Computed values

gaseous Nb(vinyl)F4⁺, doublet, cation of: tetrafluoro(vinyl)niobium by ωB97X-D3(BJ) => distance from the niobium centre to a ligand carbon atom 2.436 angstrom, distance from the niobium centre to a ligand fluorine atom 1.810 angstrom, C-Nb-F bond angle (min.) 81 deg, largest angle subtended at Nb by C and F 175 deg, smallest angle between two Nb–F bonds at the same Nb atom 96 deg, maximum F-Nb-F angle 120 deg
a-InGaZnO<sub>4</sub> (cooling rate 3 K/ps), Zn atom (bonded to 4 O; 3.79 Å from the defect) at an O vacancy (charge +2; the missing O was bonded to 3 Ga; nearest metals Ga at 1.7 Å, Ga at 2.1 Å, Ga at 2.7 Å, Ga at 2.7 Å and In at 3.3 Å) by LAK on r2SCAN geometries (remark: such values missed their lab check; a learned potential made the glass; includes a lasting rearrangement of the glass) => electric quadrupole interaction constant C_Q(⁶⁷Zn) 14.4 MHz
Al<sub>3</sub>Ni<sub>2</sub> (No. 164), interstitial O (O<sub>i</sub>), most stable site, O next to 4 Al, host Ni displaced off the lattice sites by r2SCAN meta-GGA => nearest O–Al separation 1.83 angstrom, off-center displacement of O from the vacancy at the nearest ideal Ni site 1.33 angstrom
gas-phase dissociative electron attachment e⁻ + SeCl(NMe2) → SeCl⁻ + NMe2 by ωB97M-V//ωB97X-D3(BJ) (remark: not checked against measurements) => minimum energy thermochemically required for the reaction at 0 K -0.11 eV
surface-fluorinated bixbyite-type In<sub>2</sub>O<sub>3</sub>(111) with 3.4 F atoms/nm² in bridging positions, etch step HF(g) → F (on 1 In) + H (on 1 O) (HF splitting its H-F bond, starting over In and O), supercell cross-section 1.78 nm² by r2SCAN+rVV10 => ΔZPE for reactant adsorption 0.06 eV, ZPE correction to the reaction energy (separated reactants → product) 0.11 eV
zinc-blende SiGe, interstitial Cu (Cu<sub>i</sub>), an ordered alloy, charge 0, spin 1/2, about Td symmetry, nucleus: Si with 4 Ge at 2.40 Å, 7.21 Å from the atom with the most spin, mean of 4 alike by PBEsol on HSE06 geometries (remark: probably depends on the cell's size) => spin density integrated over the atom's Voronoi cell 0.003 electrons
CH<sub>3</sub>C(CH)C(CH<sub>2</sub>)CH<sub>3</sub>/Ru(0001) adsorption system by r2SCAN+rVV10//rev-vdW-DF2 (remark: the same calculation in rev-vdW-DF2 missed its lab check) => ΔE<sub>form</sub> (ref. CH<sub>4</sub>(g) and H<sub>2</sub>(g)) 3.82 eV
ZnO (hexagonal, P63mc) with 2.78% F occupancy on the O site (1.2×10²¹ cm⁻³), neutral dopants in a periodic supercell, undoped r2SCAN lattice parameters, without SOC by r2SCAN meta-GGA (remark: not checked against measurements) => ε<sub>F</sub> − ε<sub>c</sub> for the undoped host with a jellium background at matched electron concentration 1.222 eV
0.5 ML O(3-fold hollow)/Mo(110)-(2×1), Al atom (bonded to 3 Cl, and to O of the surface) of intact adsorbed AlCl3, at a coverage of 0.89/nm² by PBEsol ΔSCF on r2SCAN+rVV10 geometries (remark: not checked against measurements; at best metastable, as a reacted form is lower) => ΔBE(Al 2p3/2) vs. Al bonded to 3 Cl in gas-phase AlCl<sub>3</sub>, after adding the work function Φ of the adsorbate-free surface -2.43 eV
4H-SiC, N-N pair (N<sub>i</sub>–N<sub>i</sub>), 4H polytype, charge -2, Cs symmetry, local vibrational mode: the 2nd highest of 6 found about its light atoms, mainly a stretch of C-N by HSE06 at r2SCAN's lattice (remark: further local modes may be missing) => harmonic frequency 1177 cm⁻¹
the gas-phase ion-pair formation e⁻ + B(SH) → B⁺ + SH⁻ + e⁻ by B2GP-PLYP-D3(BJ)//ωB97X-D3(BJ) (remark: not checked against measurements) => minimum energy thermochemically required for the reaction at 0 K 10.28 eV
regular Si-Si bond site in the near-interface region of Si(001) with a nitrided SiO<sub>2</sub> dielectric, 1.2 Å into the Si from interface 1, total charge 0, reaction: Si-Si + H2S → Si-SH + H-Si by r2SCAN + harmonic transition-state theory (remark: one path at one site in one model; only H's modes are counted; no tunnelling; not checked against measurements) => forward H/D kinetic isotope effect at 125 °C 2.6, forward H/D kinetic isotope effect at 400 °C 2.0, deuterium kinetic isotope effect (k<sub>H</sub>/k<sub>D</sub>) for the backward reaction at 125 °C 1.8, deuterium kinetic isotope effect (k<sub>H</sub>/k<sub>D</sub>) for the backward reaction at 400 °C 1.6
the reaction SiICH2CHCH2* → SiCH2CHCH2* + I* on Si-terminated IrSi(011) (axes b < a < c) by harmonic transition-state theory on RPBE//rev-vdW-DF2 => log₁₀ of the forward rate constant k<sub>f</sub> (s⁻¹) at 200 °C 7.9, log₁₀ of the forward rate constant k<sub>f</sub> (s⁻¹) at 300 °C 8.8, log₁₀ of the forward rate constant k<sub>f</sub> (s⁻¹) at 400 °C 9.4, base-10 logarithm of the per-site reverse rate constant in s⁻¹ at 300 °C and unit coverages 5.5
a free-standing (011) film of 5 cation layers cut from monoclinic (P21/c) Hf0.5Zr0.5O2, Hf and Zr in alternate planes, bare by r2SCAN+rVV10 (remark: not checked against measurements) => surface energy γ (mean of both faces) 2.0 J/m^2, excess energy over the monoclinic bulk crystal (space group P21/c) 954.3 meV per cation, magnitude of the vacuum-level step across the film 0.39 eV
Mo<sub>2</sub>N (No. 141), vacancy-mediated Au diffusion, substitutional on the Mo site, paired with V_Mo by PBEsol on r2SCAN geometries (remark: not checked against measurements; the host's order may not be its lowest; the perfect host can distort, which makes this less sure; may not be converged with the cell's size) => vacancy–solute binding energy, positive for attraction 0.83 eV
the aqueous cleavage of the Si-Br bond of Si(SiH3)3-Br (a cluster model of silicon after a halogen's etch) by water (helped by F⁻), 3 further explicit waters, etchant at 1 mol/L, associative path by ωB97M-V/C-PCM//B3LYP-D4 (remark: this method missed its lab check; rough, as its top isn't a saddle) => overall free-energy barrier ΔG‡ (25 °C, largest climb from the reactants or any earlier minimum) 32.1 kJ mol⁻¹, common logarithm of the transition-state theory (TST) rate per bond per second in 1 molar etchant at 25 °C 7.2
adsorbate-free α-Al<sub>2</sub>O<sub>3</sub>(0001), ordered monolayer of the carboxylic acid C7H6O2 (R-COOH → RCOO* + H*, R = phenyl, H* on a surface anion), molecules packed at 3.41 per nm², 2 to a cell by r2SCAN+rVV10 on rev-vdW-DF2 geometries (remark: not checked against measurements) => average reaction energy per adsorbate (uncoated surface and gas as reference, negative = favourable) -2.77 eV
wurtzite Al<sub>0.67</sub>Sc<sub>0.33</sub>N in which Ca replaces 2.08% of the cations and O replaces 2.08% of the anions, zero pressure, single Al<sub>31</sub>Sc<sub>16</sub>CaN<sub>47</sub>O SQS realization, uniform (no nucleation or domain walls) switching through the layered hexagonal structure by HSE06 on r2SCAN+rVV10 geometries (remark: not checked against measurements) => switching barrier E<sub>b</sub> 84.4 meV per formula unit
atomic Cl adsorbed on fluorinated bixbyite Y2O3(111), with 9.3 F per nm², surface coverage 0.52 /nm² by r2SCAN+rVV10 (remark: not checked against measurements; a self-trapped state could be lower; the gap nearly closes, so it's sensitive to the cell and method; one of several forms of this termination) => adsorption energy, defined as E(adsorbate/surface) − E(surface) − E(free adsorbate) -1.33 eV, adsorption energy with respect to 1/2 Cl<sub>2</sub>(g) -0.02 eV
dissociative ionization of gaseous IrH(CO)<sub>2</sub> to IrH(CO)⁺ + CO + 2e⁻ by electron impact by CCSD(T)//ωB97X-D3(BJ) (remark: not checked against measurements) => minimum energy thermochemically required for the reaction at 0 K 10.35 eV
gaseous WSCl3, name: trichlorosulfidotungsten by ωB97X-D3(BJ) => least positive Hirshfeld spin population of any chlorine atom 0.03, maximum Hirshfeld spin population ρ<sub>s</sub>(Cl) 0.10
reaction CF3C(O)2CHC(CF3)O* → hfac* + O* on Rh(211), hfac: hexafluoroacetylacetonate by rev-vdW-DF2 => d<sub>TS</sub>(C-O), breaking bond 1.87 angstrom, modulus of the imaginary harmonic frequency of the transition structure on a rigid slab 311 cm⁻¹, q<sub>Bader</sub>(ads) at the TS -1.49 e, ZPE difference between transition state and initial state -0.02 eV
amorphous 3:2:1 indium-gallium-zinc oxide, Ga atom (neighbours O at 1.82, 1.85, 1.85 and 1.86 Å; nearest metal Ga at 2.90 Å; 2.41 Å from the defect) at interstitial H (charge +1; as a hydroxyl; nearest metals Ga at 2.4 Å, Zn at 2.5 Å, Ga at 3.1 Å, In at 3.2 Å and Zn at 3.7 Å) by LAK on r2SCAN geometries (remark: such values missed their lab check; a learned potential made the glass) => C_Q (e²qQ/h) of ⁷¹Ga 18.0 MHz, electric-field-gradient (EFG) asymmetry η 0.40
Ag_i in a-Si:H ([H] = 10 at.%), q = 0 e, averaged over the simulation cells by DD-PBE0 on r2SCAN geometries (remark: not checked against measurements; a learned potential made the glass; charge or spin leaves the guest in some cells; a saddle is unconfirmed; an electronic state is unsure) => energy barrier to migrate 10 Å from the most stable site 1.32 eV
gaseous Al(vinyl)Cl2⁻, doublet, anion of: dichloro(vinyl)aluminium by ωB97X-D3(BJ) => charge on the Al atom from Hirshfeld population analysis (HPA) 0.11 e, Hirshfeld charge on the vinyl group -0.38 e, q<sub>Hirshfeld</sub> per Cl atom -0.37 e, Hirshfeld spin population on the Al atom 0.75, Hirshfeld ρ<sub>spin</sub>(vinyl) 0.12, spin population (Hirshfeld) of each chlorine atom 0.07
aqueous [CrCl<sub>3</sub>(H<sub>2</sub>O)<sub>3</sub>] complex, octahedral structure, 2S + 1 = 4 by ωB97M-V/SMD//B3LYP-D4 with no outer waters => minimum Cr–Cl Wiberg bond order 0.52, maximum Cr–Cl Wiberg bond index 0.61, minimum chromium–water Wiberg bond index 0.26, largest Cr–water Wiberg bond order 0.32
gaseous BBr3(OMe2) by PBE0-D3(BJ) => dipole moment μ 6.06 D, energy of the highest occupied molecular orbital -7.35 eV, calculated ΔE<sub>HOMO</sub>-LUMO 6.80 eV, zero point energy 234.7 kJ mol⁻¹, S⦵(298 K) 425 J/(mol K), harmonic wavenumber of the most intense infrared absorption 695 cm⁻¹
gas-phase reaction SiClF3 → SiF3 + Cl by optB88-vdW//PBE0-D3(BJ) => 298 K enthalpy of reaction 464.8 kJ mol⁻¹
amorphous hydrogenated silicon carbide (a-SiC:H) containing 42 at.% hydrogen (Si<sub>40</sub>C<sub>44</sub>H<sub>60</sub> model), reaction Si-Si + H2 → Si-H + H-Si of one molecule with one Si-Si bond, at one 2.4 Å bond picked as typical, with the attacked Si bonded to 3 C and 1 Si, and the leaving Si to 1 H, 1 C and 2 Si at angles of 106°, 107° and 115° to the bond by PBE0-D3(BJ) on r2SCAN+rVV10 geometries (remark: the same calculation in r2SCAN+rVV10 missed its lab check on reaction energies; the glass is a bond-switching model) => reaction energy relative to the gas-phase molecule and the pristine glass (negative = exothermic) 0.77 eV
Si(110) surface with its remaining dangling bonds terminated by H, reaction Ge2H5* → GeH* + GeH4(g) (elimination from an adsorbed fragment; the group's GeH3 leaves with one of its own H atoms) at two bonded surface atoms (Si-Ge2H5 and Si-H), periodic surface cell, 1.25 nm² by transition-state theory on ωB97M-V//r2SCAN+rVV10 with a CCSD(T) cluster correction (remark: not checked against measurements; the products lie above the transition state) => decadic logarithm of the kinetic constant for passing over the barrier, k in s⁻¹, at 400 °C 0.9, decadic logarithm of the kinetic constant for passing over the barrier, k in s⁻¹, at 600 °C 3.8, decadic logarithm of the kinetic constant for passing over the barrier, k in s⁻¹, at 800 °C 5.5, decadic logarithm of the kinetic constant for passing over the barrier, k in s⁻¹, at 1000 °C 6.8
clean GaN (10-10) facet, reaction Ga(CH3)3(g) → Ga(CH3)2* + CH3* (dissociative adsorption; Ga(CH3)2 goes to the N atom and CH3 to the Ga atom) at two top atoms that surface each other across a trough (bare Ga and bare N), periodic surface cell, 1.32 nm² by HSE06-D3(BJ)//r2SCAN+rVV10 (remark: not checked against measurements) => adsorption energy before reaction (negative if bound) -1.79 eV, overall reaction energy, from the separated reactants to the product -2.12 eV
O vacancy near the interface of HfO<sub>2</sub> on SiO<sub>2</sub> on Si(001), 0.1 Å into the amorphous SiO2 from interface 2, the first interface of SiO2 with HfO2, at a site bonded to 2 Hf + 1 Si by r2SCAN meta-GGA (remark: one site in one model; not converged with the cell's size; the same calculation in HSE06 missed its lab check) => E(+2/0) − E<sub>V</sub>, with E<sub>V</sub> of Si 0.07 eV